Q: What does harmonic transition-state theory on RPBE//rev-vdW-DF2 give for the splitting of SiF₂CH₃* into CH₃* and SiF₂* on the NiSi₂(111) surface with silicon as the outermost layer?
A: The log10 of the forward rate constant in s⁻¹ (200 °C) is -6.4, the log10 of the forward rate constant in s⁻¹ (300 °C) is -3.2, the log10 of the forward rate constant in s⁻¹ (400 °C) is -1.0 and the log10 of the backward rate constant in s⁻¹ (300 °C, per site at unit coverages) is -0.4.

Q: What does r2SCAN+rVV10//rev-vdW-DF2 give for the reaction tmeda* → CH3N(CH2)CH2CH2N(CH3)CH3* + H* on Co/Si-terminated CoSi(100) (tmeda: tetramethylethylenediamine) (remark: not checked against measurements; the slab's lower magnetic state isn't used)?
A: The reaction energy (each species adsorbed separately) is 0.24 eV.

Task: estimate the HISS result for interstitial H in amorphous InGaZnO4 of low density (5.24 g/cm³) (remark: a learned potential made the glass; not checked against measurements).
Answer: standard deviation over samples of the transition level (+1/-1, between each charge's most stable site, counting only the hydride at -1) 0.16 eV

Q: What does RPBE//rev-vdW-DF2 give for SiH₄ adsorbed on Ir(111) with an F precoverage of 13.6 nm⁻² (1.03 nm² cell) (remark: the same calculation in rev-vdW-DF2 missed its lab check on clean surfaces; an adsorbed state may be short-lived; it may split as it lands)?
A: The adsorption energy (negative if bound) is -0.56 eV.

Q: What does harmonic transition-state theory on RPBE//rev-vdW-DF2 give for the dissociation step Al(C5H7O2)* → Al* + C5H7O2* (C5H7O2 = acetylacetonate) on Cu(111) (acac: acetylacetonate)?
A: The log10 of the forward rate constant in s⁻¹ (200 °C) is -17.5, the log10 of the forward rate constant in s⁻¹ (300 °C) is -12.2, the log10 of the forward rate constant in s⁻¹ (400 °C) is -8.4 and the log10 of the backward rate constant in s⁻¹ (300 °C, per site at unit coverages) is 11.9.

Q: What does r2SCAN+rVV10 give for single Li atom on unsupported graphene with a six-carbon pore, one hexagon in size, whose 6 pore-edge atoms are substituted by O (where it lands) (remark: this method missed its lab check)?
A: The distance from the sheet's mid-plane is 0.00 Å.

Q: What does PBEsol give for Y-doped polar orthorhombic HfO₂ (Pca2₁) with Y on 6.25% of cation sites and charge-compensating vacancies on 1.56% of O sites ((001) film at +3% biaxial strain, one quasi-random Hf30Y2O63 cell, single domain, axis 1 the long one and 3 along the polarization as counted from fluorite) (remark: not checked against measurements)?
A: The piezoelectric constant e33 is -2.51 C/m², the piezoelectric constant e31 is -4.24 C/m², the piezoelectric constant e32 is -2.31 C/m², the piezoelectric constant e15 is -0.84 C/m² and the piezoelectric constant e24 is 0.24 C/m².

Q: What does DD-r2SCAN give for Li on Zr's site in monoclinic ZrO2 (space group P21/c) (in its lowest form at each charge) (remark: a doubtful state; the supercell may bias an open shell's anisotropy; not checked against measurements)?
A: The lowest principal value of the elastic dipole (positive if it expands the crystal) (charge 0) is -3.1 eV, the middle principal value of the elastic dipole (positive if it expands the crystal) (charge 0) is 3.2 eV and the highest principal value of the elastic dipole (positive if it expands the crystal) (charge 0) is 8.6 eV.

Q: What does B2GP-PLYP-D3(BJ)//ωB97X-D3(BJ) give for gaseous Sb(SH) (name: (sulfanyl)antimony) (remark: not checked against measurements)?
A: The vertical ionization energy is 7.84 eV, the adiabatic ionization energy is 7.81 eV, the vertical electron affinity is 1.30 eV, the adiabatic electron affinity is 1.38 eV and the anion vertical detachment energy is 1.38 eV.

Q: What does r2SCAN+rVV10 give for orthorhombic antipolar Hf₀.₅Zr₀.₅O₂ (space group No. 61, Pbca) containing yttrium on 6.25% of its cation sites and charge-balancing oxygen vacancies on 1.56% of its O sites (clamped to the polar phase's (111) plane at -2% biaxial strain, in its own lowest orientation, one quasi-random Hf15Zr15Y2O63 cell)?
A: The effective coordination number of O is 3.4 and the mean bond length of O is 2.128 Å.

Task: estimate the r2SCAN molecular dynamics result for the recoil ejection of Hf from the surface of rearranged form of bare monoclinic HfO2(001) (kick along the outward normal to the Hf atom, which has 5 Hf-O bonds to the surface and lies 0.92 Å below the highest atom, 1.06 nm² cell at 0 K, one trajectory after a recoil of 15.09 eV) (remark: may be off, as the trajectory didn't conserve energy well).
Answer: rise of the Hf (at 14.41 fs) 0.57 Å, rise of the Hf (at 26.91 fs) 1.01 Å, rise of the Hf (at 43.64 fs) 1.55 Å, rise of the Hf (at 61.62 fs) 2.06 Å, rise of the Hf (at 79.62 fs) 2.51 Å and rise of the Hf (at 104.89 fs) 3.02 Å

Task: estimate the scalar-relativistic Hartree-Fock result for an isolated neutral Fe–Tl atom pair (lowest electronic state found, relative to the separate atoms) (remark: not checked against measurements).
Answer: interaction energy (0.35 Å apart) 7563.1 eV, interaction energy (0.4 Å apart) 5151.0 eV, interaction energy (0.45 Å apart) 3636.7 eV, interaction energy (0.5 Å apart) 2634.5 eV, interaction energy (0.6 Å apart) 1419.9 eV and interaction energy (0.7 Å apart) 790.9 eV

Q: What does r2SCAN+rVV10 on rescaled rev-vdW-DF2 geometries give for Nb in place of one Si atom 4.4 Å below the Si-terminated C54-TiSi2(111) surface (axes a < b < c) (remark: the same calculation in rev-vdW-DF2 missed its lab check on pure metals; the clean surface is partly reconstructed)?
A: The substitution energy (Nb taken from solid Nb, Si returned to solid Si) is 1.45 eV.

Task: estimate the scalar-relativistic ωB97M-V result for an isolated neutral Sb–La atom pair (lowest electronic state found, head-on collision, by centre-of-mass energy) (remark: not checked against measurements).
Answer: distance of closest approach (at 1 eV) 2.176 Å, distance of closest approach (at 3 eV) 2.087 Å, distance of closest approach (at 10 eV) 1.896 Å, distance of closest approach (at 30 eV) 1.636 Å, distance of closest approach (at 100 eV) 1.306 Å and distance of closest approach (at 300 eV) 1.016 Å

Task: estimate the r2SCAN+rVV10 on rescaled rev-vdW-DF2 geometries result for a single Pt-for-Si substitution in the terminating Si plane of ZrSi₂(021) (axes c < a < b) (remark: the same calculation in rev-vdW-DF2 missed its lab check on pure metals).
Answer: substitution energy (Pt taken from solid Pt, Si returned to solid Si) 0.13 eV and segregation energy (from the like site 5.6 Å deep, negative if this site is favored) -0.23 eV

Task: estimate the r2SCAN+rVV10 result for the band of the bend of SiH bonded to three Si (4 modes per cell) at the reacting site after the step O-H* + MoO2Cl2 → O-MoO2Cl* + HCl on OH/H-terminated Si(100)-(2×1) (one of each per dimer, all OH on the same side of the dimer row) (1.2 nm² cell) (remark: not checked against measurements; this method's intensities are noisy on Si and Ge, and weak ones by twofold or more; the product may have lower forms).
Answer: infrared intensity (per cell, field normal to the surface) 0.4 km/mol